Computed values

We ran hybrid DFT (HSE06) on a (100) film of CaPt2Ga2 (about 8 Å thick (on the ordered crystal's own axes), with Eu for the outermost Ca) and found that its work function is 3.7 eV.
We ran DFT (PBEsol) on half-Heusler CoVGe and found that its birefringence (extraordinary less ordinary index) is 0.000.
When the (101̄0) Cu₂RhMg₃ surface in P3̄m1 (7.6 Å film) is calculated with r2SCAN+D3(BJ)-ATM, the density of states within about 0.2 eV of the Fermi level is 0.337 states/eV per atom.
We ran vdW-DF2 on the Al_Zn defect (site 4 of 5) in Zn₇PtSr₂ in C222 (1 in 21) and found that its density of states within about 0.4 eV of the Fermi level is 0.446 states/eV per atom.
We ran hybrid DFT (HSE06) on the (100) surface of Ti2VSi2Ge in Cmmm (10.6 Å film) and found that its work function is 4.1 eV.
We ran r2SCAN+D3(BJ) on the V_P⁰ defect (site 5 of 5) in Al₄In₂P₅As in P3m1 (48-atom cell, from the pure elements) (remark: doubtful) and found that its formation energy is 2.9 eV.
We ran PBEsol+DMFT on the (100) PdCoSi surface in P4/nmm (3.5 Å film) and found that its theoretical band gap is 0.0 eV.
When the Re_In defect in indium monoarsenide (12.5% Re) is calculated with DFT (r2SCAN), the lattice constant a is 6.054 Å and the mean distance from the doped site to its 4 nearest neighbours is 2.426 Å.
When the (100) CuSrSF surface in P4/nmm (13.6 Å film) is calculated with DFT (PBEsol), the ionization energy is 3.7 eV.
We ran PET-MAD-S 1.6 (machine-learned potential) on ordered Hf₀.₂₅Ti₀.₇₅As₀.₅P₀.₅ in P3m1 and found that its bulk modulus is 125 GPa.
When the (311) tricopper germanide surface in Pm3̄m (6.6 Å film) is calculated with GAM, the theoretical band gap is 0.0 eV.
We ran HSEsol on AgTi₂ in I4/mmm and found that its density of states within about 0.2 eV of the Fermi level is 0.379 states/eV per atom and its mean Fermi velocity is 5.369 10⁵ m/s.
We ran hybrid DFT (HSE06) on the (110) surface of WMoAl2 in P4mm (9.1 Å film) (remark: doubtful: it includes the strain energy of another functional's geometry) and found that its surface energy is 2.1 J/m².
We ran r2SCAN+D3(BJ)-ATM on the (010) gallium sesquioxide surface in Pbcn (7.5 Å film) and found that its ionization energy is 6.8 eV.
When SnInRu in P4/mbm is calculated with r2SCAN-L (remark: doubtful: it includes the strain energy of another functional's geometry), the formation energy is -0.1 eV per atom.
When a two-dimensional crystal of ScBr₂I in C2/m (1 layer) is calculated with optPBE-vdW, the ionization energy is 6.9 eV.
When a two-dimensional crystal of TlRuOCl₄ is calculated with DFT (r2SCAN), the work function is 6.9 eV.
We ran DFT (r2SCAN) on the Ge_Sb defect (4-fold site) in BiAg₄Sr₂Sb₃ in P4̄m2 (1 in 12) (remark: doubtful) and found that its substitution energy is 0.3 eV.
We ran HSE12s on a neutral Ge vacancy (site 3 of 4) in Sn3Ge4C in P3m1 (32-atom cell) and found that its density of states within about 0.4 eV of the Fermi level is 0.210 states/eV per atom.
We ran DFT (PBEsol) on Mg3CdS4 in P-43m and found that its bulk modulus is 59 GPa.
When Cu₅Pt in P2/m is calculated with PET-OMAD-S (machine-learned potential), the shear modulus (Hill average) is 54.63 GPa, the Young's modulus (Hill average) is 147.8 GPa, the Poisson's ratio (Hill average) is 0.353, the longitudinal speed of sound in a polycrystal is 4.526 km/s, the transverse speed of sound in a polycrystal is 2.157 km/s and the elastic Debye temperature is 314.7 K.
We ran HSE12s on the (101̄0) Ga₆YCa₂ surface in P6/mmm (19.0 Å film) and found that its density of states within about 0.2 eV of the Fermi level is 0.406 states/eV per atom.
We ran hybrid DFT (HSE06) on P substituting for Se in CaYSe2 in R-3m (1 in 14) and found that its density of states within about 0.4 eV of the Fermi level is 0.301 states/eV per atom.
We ran PET-OMAD-S (machine-learned potential) on the Ge_Al defect (next to 6 Al and 6 Ta) in Al₂Ta₅TiC₄ in P3m1 (1 in 8) and found that its substitution energy is 0.3 eV.